Simulation summary

[rev-vdW-DF2] AgInSn2 [P4/mmm, #123], Pb(Ag), 1 out of 9 (remark: doubtful: it includes the strain energy of another functional's geometry): substitutional energy = 0.4 eV
[r2SCAN+rVV10] hP12-WB2 [P63/mmc], Mn substituting for W, 1 in 16: substitutional energy = 0.7 eV
[DFT-r2SCAN] PdNiGe [P4/nmm, #129], Al(Pd), 1 out of 8: substitutional energy = 1.6 eV
[DFT-r2SCAN] Ca2Pd2Cu [C2/m, #12], Pt(Pd), 1 out of 12: substitutional energy = -0.6 eV
[DFT-HSE06] CaAlSi [I41md, #109], Ge(Si), 1 out of 10: substitutional energy = -0.2 eV
[DFT-r2SCAN] Sr2CoReO6 [P21/c, #14], Cl(O) (site 1 of 3), 1 out of 24 (remark: not the ground state; doubtful): substitutional energy = 2.8 eV
[DFT-PBEsol] La2RhIn8 [Cmmm], Sn substituting for In (site 1 of 3), 1 in 24: substitutional energy = -0.3 eV
[DFT-PBEsol] BeZn4S5 [I-4m2, #119], In(Zn) (site 2 of 2), 1 out of 20: substitutional energy = 2.1 eV
[DFT-r2SCAN] SrPdBi2O6 [R3, #146], Ag(Pd), 1 out of 4 (remark: doubtful: the cells may differ in a second way, such as a distortion that only some of them made, so their differences needn't come from the stated change): substitutional energy = 0.7 eV
[DFT-HSE06] Ra2YOsO6 [Fm-3m], K substituting for Ra, 1 in 8 (remark: not the ground state; doubtful: it includes the strain energy of another functional's geometry): substitutional energy = 3.7 eV
[vdW-DF2] InGaSe2 [P-6m2], S substituting for Se (site 2 of 4), 1 in 24: substitutional energy = -0.2 eV
[TM] Zr4InN3 [P63/mmc, #194], P(N) (site 2 of 2), 1 out of 18 (remark: doubtful: it includes the strain energy of another functional's geometry): substitutional energy = 2.4 eV
[vdW-DF2] ScCuSnS3 [P21/m], Pb substituting for Cu, 1 in 6 (remark: doubtful: it includes the strain energy of another functional's geometry): substitutional energy = 1.2 eV
[DFT-r2SCAN] B2 IrAl, Mo(Al), 1 out of 16: substitutional energy = 3.7 eV
[rVV10] CrSeI [P21/m, #11], S(Se), 1 out of 8: substitutional energy = -0.5 eV
[mBEEF] Sr2Au4AlSn3 [P-4m2], Eu substituting for Sr, 1 in 6 (remark: doubtful: it includes the strain energy of another functional's geometry): substitutional energy = 0.0 eV
[DFT-PBEsol] Heusler TiCu2Al, Zn(Al), 1 out of 8: substitutional energy = 0.4 eV
[SevenNet-l3i5 (machine-learned potential)] Cr3Si-type V3Pt, Pd(V), 1 out of 24: substitutional energy = -0.3 eV
[PET-OMat-S (machine-learned potential)] Ba2SnBiO6 [Fm-3m, #225], Zr(Sn), 1 out of 4: substitutional energy = -5.4 eV
[SevenNet-l3i5 (machine-learned potential)] Ca2PtPdSn4 [Amm2, #38], Ag(Pd), 1 out of 4 (remark: doubtful: it relaxed to a cell whose proportions differ from the given one's by over 8%): substitutional energy = 1.2 eV
[PET-OMAD-S (machine-learned potential)] Sc3Pt2Au [P4/mmm], Cu substituting for Pt, 1 in 8: substitutional energy = 1.7 eV
[PET-OMAD-S (machine-learned potential)] NiNb2S4Se2, Te substituting for S (next to 3 Nb) in a sheet, 1 in 12: substitutional energy = 0.9 eV
[DFT-r2SCAN] CsMgTlCl6 [P312, #149], S(Cl), 1 out of 18: substitutional energy = 2.6 eV
[PET-OMat-S+D3(BJ) (machine-learned potential)] Bi5SbS4Te5 [P3m1], As substituting for S (site 1 of 4), 1 in 12: substitutional energy = 1.0 eV
[vdW-DF-C09] ScIr6Si4 [P-6m2, #187], As(Si) (6-fold site), 1 out of 12 (remark: doubtful: it includes the strain energy of another functional's geometry): substitutional energy = 1.5 eV
[PET-OMat-S (machine-learned potential)] IrCo5 [P-62m, #189], Zn(Co) (next to 9 Co and 3 Ir), 1 out of 30: substitutional energy = 0.1 eV
[optB88-vdW] Sr2Bi2O5 [P21/m, #11], Zn(Bi) (site 2 of 2), 1 out of 8 (remark: doubtful: it includes the strain energy of another functional's geometry): substitutional energy = 0.7 eV
[DFT-r2SCAN] In3NPAs [Cm, #8], O(P) (site 1 of 2), 1 out of 6: substitutional energy = -1.3 eV
[DFT-r2SCAN] CdHg3Te4 [Amm2], Bi substituting for Hg (site 1 of 2), 1 in 12: substitutional energy = 1.2 eV
[DFT-r2SCAN] InAl7As8 [Pmm2], Pb substituting for In, 1 in 4 (remark: doubtful): substitutional energy = 1.7 eV
[DFT-HSE06] K2MgC2O6 [R-3m, #166], Ag(Mg), 1 out of 4 (remark: doubtful: it includes the strain energy of another functional's geometry): substitutional energy = 7.3 eV
[rVV10] ordered WSe1.5Te0.5 [P1, #1], Bi(Se) (site 5 of 6), 1 out of 12: substitutional energy = 2.3 eV